DFT results

CsK3H4O4 in P1
functional: r2SCAN+D3(BJ)
remark: doubtful: it includes the strain energy of another functional's geometry
enthalpy of mixing ΔH_mix from the Cmc21 end members KHO and CsHO: 24.14 meV atom⁻¹